## layered lithium niobite, +2% (10$\bar{1}$0) biaxial strain, out-of-plane dimension fixed
PET-OMat-S+D3(BJ) (machine-learned potential) results
strain energy E$_{s}$: 8.918 meV per atom
average in-plane stress (tensile positive): 6.900 GPa

## BiAlZn$_{2}$O$_{6}$ in R3, rhombohedral, -3% (11$\bar{2}$0) biaxial strain, out-of-plane dimension fixed
PBEsol results
strain energy E$_{s}$: 23.15 meV per atom
average in-plane stress (tensile positive): -12.23 GPa

## In2PAs in R3m, +1% biaxial strain in the (0001) plane
GFN1-xTB (tight binding) results
strain energy E$_{s}$: 1.682 meV per atom
average in-plane stress (tensile positive): 0.976 GPa

## ordered AlAs$_{0.5}$Sb$_{0.5}$ in P3m1, trigonal, under biaxial strain of +1% in the (0001) plane
r²SCAN+rVV10 results
strain energy E$_{s}$: 2.299 meV per atom
average in-plane stress (tensile positive): 1.418 GPa

## wurtzite cadmium selenide in P6$_{3}$mc, hexagonal, uniaxial strain ε = -0.75% along [11$\bar{2}$0]
SOGGA results
strain energy E$_{s}$: 0.248 meV per atom
uniaxial stress σ (positive in tension): -0.310 GPa

## Cr$_{2}$Ti in Fd$\bar{3}$m, cubic, uniaxial strain ∥ [111]: +1%, transverse dimensions constant
PET-OMat-S (machine-learned potential) results
strain energy E$_{s}$: 1.152 meV per atom
uniaxial stress σ (positive in tension): 2.756 GPa

## SrPdAl3 in I4mm, +2.25% shear strain between [001] and [110]
PET-OMat-S (machine-learned potential) results
strain energy E$_{s}$: 1.199 meV per atom
shearing stress: 0.822 GPa

## ordered Mg$_{0.25}$Cd$_{0.25}$Zn$_{0.5}$Se$_{0.5}$S$_{0.5}$ in C2, monoclinic, under biaxial strain of -1.5% in the (001) plane
PBEsol results
strain energy E$_{s}$: 2.645 meV per atom
average in-plane stress (tensile positive): -1.239 GPa

## 3C-SiC in F-43m, +4.5% biaxial strain in the (111) plane, other dimensions held
GAM results
strain energy E$_{s}$: 68.47 meV per atom
average in-plane stress (tensile positive): 21.84 GPa

## ramsdellite titania, under biaxial strain of +2.4% in the (100) plane
r²SCAN results
strain energy E$_{s}$: 9.567 meV per atom
average in-plane stress (tensile positive): 5.416 GPa

## ordered Hf$_{0.2}$Zr$_{0.8}$ in Immm, orthorhombic, under biaxial strain of -2% in the (010) plane
PET-MAD-S 1.6 (machine-learned potential) results
strain energy E$_{s}$: 9.882 meV per atom
average in-plane stress (tensile positive): -3.541 GPa

## InGeS$_{3}$ in C2/m, monoclinic, under biaxial strain of -3% in the (001) plane
rVV10 results
remark: doubtful: this method may have relaxed the cell to another structure than the given one
strain energy E$_{s}$: 6.213 meV per atom
average in-plane stress (tensile positive): -0.928 GPa

## GaHg$_{2}$CuSe$_{4}$ in I$\bar{4}$, tetragonal, sheared by +0.75% between the [110] and [001] axes
SevenNet-0 (machine-learned potential) results
strain energy E$_{s}$: 0.088 meV per atom
shearing stress: 0.143 GPa

## MgRbH$_{2}$F in P4/mmm, tetragonal, uniaxial strain ε = +1.5% along [110]
PET-OMAD-S (machine-learned potential) results
strain energy E$_{s}$: 0.751 meV per atom
uniaxial stress σ (positive in tension): 1.158 GPa

## tetragonal potassium azide, uniaxial strain ε = -1% along [100]
r²SCAN+D3(BJ) results
strain energy E$_{s}$: 0.330 meV per atom
uniaxial stress σ (positive in tension): -0.456 GPa

## zinc-blende AlP in F-43m, +3% shear strain between [110] and [001]
PET-OMat-S (machine-learned potential) results
strain energy E$_{s}$: 3.553 meV per atom
shearing stress: 1.818 GPa

## V2MoTe6 in C2/m, -1.5% uniaxial strain along [010]
r²SCAN+D3(BJ) results
strain energy E$_{s}$: 2.074 meV per atom
uniaxial stress σ (positive in tension): -1.667 GPa

## Ag2Al2SSe3 in C2, +3.6% uniaxial strain along [100]
LDA results
strain energy E$_{s}$: 4.368 meV per atom
uniaxial stress σ (positive in tension): 1.812 GPa

## ordered InP$_{0.6}$As$_{0.2}$Sb$_{0.2}$ in Cm, monoclinic, +2.25% (001) biaxial strain, out-of-plane dimension fixed
PBEsol results
strain energy E$_{s}$: 11.12 meV per atom
average in-plane stress (tensile positive): 2.730 GPa

## NaLiBe2Sb2 in P-3m1, +3.6% uniaxial strain along [11-20]
AM05 results
strain energy E$_{s}$: 7.081 meV per atom
uniaxial stress σ (positive in tension): 3.210 GPa

## HfSc$_{2}$N in Immm, orthorhombic, +2.4% (001) biaxial strain, out-of-plane dimension fixed
PET-OMat-S (machine-learned potential) results
strain energy E$_{s}$: 18.20 meV per atom
average in-plane stress (tensile positive): 6.391 GPa

## γ-germanium(IV) nitride in Fd$\bar{3}$m, cubic, uniaxial strain ε = -1% along [001]
r²SCAN results
strain energy E$_{s}$: 0.951 meV per atom
uniaxial stress σ (positive in tension): -3.078 GPa

## InScYN$_{3}$ in P3m1, trigonal, -3% (0001) biaxial strain, out-of-plane dimension fixed
PBEsol results
strain energy E$_{s}$: 36.28 meV per atom
average in-plane stress (tensile positive): -16.06 GPa

## ordered Ge$_{0.3}$Si$_{0.7}$ in R3m, rhombohedral, under biaxial strain of +1.5% in the (0001) plane
GFN1-xTB (tight binding) results
strain energy E$_{s}$: 5.123 meV per atom
average in-plane stress (tensile positive): 2.353 GPa

## ordered CdS$_{0.25}$Se$_{0.75}$ in Pm, monoclinic, +1.6% (001) biaxial strain, out-of-plane dimension fixed
PET-OMat-S (machine-learned potential) results
strain energy E$_{s}$: 4.757 meV per atom
average in-plane stress (tensile positive): 1.578 GPa

## chalcopyrite zinc tin nitride, uniaxial strain ε = +1% along [001]
PET-MAD-S 1.6 (machine-learned potential) results
strain energy E$_{s}$: 0.454 meV per atom
uniaxial stress σ (positive in tension): 1.107 GPa

## Cd2Hg2ZnSe5 in R3m, +1.2% biaxial strain in the (10-10) plane
PET-OMat-S (machine-learned potential) results
strain energy E$_{s}$: 1.852 meV per atom
average in-plane stress (tensile positive): 0.837 GPa

## IrTaSi in F$\bar{4}$3m, cubic, under biaxial strain of -1.5% in the (001) plane
TPSS results
strain energy E$_{s}$: 6.497 meV per atom
average in-plane stress (tensile positive): -4.039 GPa

## ordered Cs$_{1.5}$Rb$_{0.5}$Te in P$\bar{4}$m2, tetragonal, under biaxial strain of -1.5% in the (001) plane
PBEsol results
strain energy E$_{s}$: 1.528 meV per atom
average in-plane stress (tensile positive): -0.298 GPa

## Ga$_{2}$S$_{3}$ (gallium sesquisulfide) in Imm2, orthorhombic, under biaxial strain of +0.5% in the (001) plane
LDA results
strain energy E$_{s}$: 0.152 meV per atom
average in-plane stress (tensile positive): 0.405 GPa

## zinc-blende cadmium telluride in F$\bar{4}$3m, cubic, uniaxial strain ε = +0.8% along [110]
bond-order (force field) results
strain energy E$_{s}$: 0.293 meV per atom
uniaxial stress σ (positive in tension): 0.343 GPa

## HgMoO$_{4}$ (mercury(II) molybdate) in C2/c, monoclinic, uniaxial strain ε = +1.6% along [100]
PET-OMat-S (machine-learned potential) results
strain energy E$_{s}$: 1.491 meV per atom
uniaxial stress σ (positive in tension): 2.070 GPa